compound	system	functional	remark	result
low-cristobalite SiO2(101) with surface Si–CH3 species at an areal density of 4.9 nm⁻²	N atom (in C2H6N; bonded to 2 C, and to Si of the surface) of reacted Sn(NMe2)4 (split into C7H21N3Sn (with CH3 from the slab, with no bond to the surface) and C2H6N (on Si)), surface coverage 0.61 nm⁻²	r²SCAN+rVV10	other products may be lower	shortest N-C bond distance 1.44 angstrom; longest N–C bond length 1.46 angstrom; N–Si bond length to the surface 1.70 angstrom; z coordinate relative to the highest non-hydrogen atom of the slab without adsorbate -0.5 angstrom
hydroxylated monoclinic HfO2(-111), with 2.3 terminal OH and 2.3 bridging OH per nm²	N atom (in C6H18HfN3; bonded to 2 C and Hf) of reacted Hf(NMe2)4 (split into C6H18HfN3 (on Hf and O) and C2H7N (with H from the slab, with no bond to the surface)), coverage 0.76 per nm²	r²SCAN+rVV10	other products may be lower	shortest N-C bond distance 1.45 angstrom; longest N–C bond length 1.46 angstrom; d(N–Hf) 2.06 angstrom; z coordinate relative to the highest non-hydrogen atom of the slab without adsorbate 2.9 angstrom
pristine surface of amorphous InGaZnO4	N atom (bonded to 2 C and Sn, and to In of the surface) of intact adsorbed Sn(NMe2)4, surface coverage 0.86 nm⁻²	r²SCAN+rVV10	one small patch, and a learned potential made the glass	shortest N-C bond distance 1.47 angstrom; longest N–C bond length 1.48 angstrom; d(N–Sn) 2.39 angstrom; N–In bond length to the surface 2.20 angstrom; z coordinate relative to the highest non-hydrogen atom of the slab without adsorbate 0.7 angstrom
clean Ru(0001) surface	N atom (in C10H24N3W; bonded to 2 C and W) of reacted W(NtBu)2(NMe2)2 (split into C10H24N3W (on Ru) and C2H6N (on Ru)), surface coverage 0.63 nm⁻²	r²SCAN+rVV10	other products may be lower	shortest N-C bond distance 1.45 angstrom; longest N–C bond length 1.46 angstrom; d(N–W) 1.96 angstrom; z coordinate relative to the highest non-hydrogen atom of the slab without adsorbate 3.5 angstrom